Calculated properties

compound  space group  case  theory  remark  result  observed
Br<sub>3</sub>K<sub>2</sub>Tl  Immm  (010) facet, 16.3 Å film  GGA-PBEsol  -  valence band maximum below the vacuum level 5.4 eV  -
TiW  Cmme  (010) facet, 9.1 Å film  GGA-PBEsol  -  γ<sub>surf</sub> 2.6 J m-2  -
β-B<sub>2</sub>Mo  -  In<sub>Mo</sub> center, 25% In  LDA  -  near-Fermi-level density of states (DOS, window half-width ≈ 0.4 eV) 0.282 states/eV per atom  -
C49 TiSi2  Cmcm  (110) surface, 17.0 Å film  r²SCAN  -  work function φ 3.4 eV  TiSi2 (Fddd): work function = 4 eV (approximate mid-value of reported values)
SbP  R3m  sheet, 1 layer  HISS  doubtful  valence band maximum below the vacuum level 6.0 eV  -
hexagonal diamond Si  P6<sub>3</sub>/mmc  F<sub>Si</sub> center, 1 in 36  r2SCAN0  doubtful  net spin magnetization integrated over the cell 0.250 Bohr magnetons; maximum atom-resolved spin moment 0.027 Bohr magnetons  -
Au<sub>3</sub>KSn<sub>3</sub>  Pmmn  (100) facet, 11.6 Å film  GGA-PBEsol  -  work function φ 3.9 eV  -
Pd<sub>2</sub>PtTe<sub>6</sub>  -  (11-20)-oriented slab, about 10 Å thick ({10-10} on the underlying hexagonal axes), with Se for the outermost Te  GGA-PBEsol  -  mean NN distance 2.593 Å; height difference Δz between the highest and lowest atoms 8.602 Å; nearest-neighbour separation between a substitutional atom and the host film 2.517 Å  -
RhRuTiZn  -  (110)-oriented slab, about 8 Å thick  GGA-PBEsol  -  lattice constant a 4.257 Å; unit-cell edge length b 6.020 Å; mean NN distance 2.511 Å; height difference Δz between the highest and lowest atoms 6.762 Å  -
Ga<sub>2</sub>In<sub>3</sub>Lu<sub>3</sub>Ni  P-62m  -  PET-OMat-S (machine-learned potential)  -  E<sub>form</sub> -0.5 eV per atom  -
AlTi  Pmma  (010) facet, 13.5 Å film  GGA-PBEsol  -  γ<sub>surf</sub> 1.7 J m-2  -
rhombohedral Al<sub>4</sub>C<sub>3</sub>  -  Ge<sub>C</sub> center (5-fold site), 1 in 27  GGA-PBEsol  -  substitution energy 4.0 eV  -